Computed values

With rev-vdW-DF2, we obtain for the band of the O-H stretch of weakly hydrogen-bonded OH bonded to Si (the lower in wavenumber of 2 such; one mode per cell) at the reacting site after the step O-Ru(C5H5)* + H2O + H2O → O-Ru(OH)* + CpH + H2O (earlier: RuCp2 binds at O-H and loses Cp as CpH) on low-cristobalite SiO2(101) (single-silanol coverage: 4.9 nm⁻²) (cell area 1.6 nm²) (remark: not checked against measurements; the product may have lower forms) an infrared intensity (per cell, field normal to the surface) of 0.3 km/mol.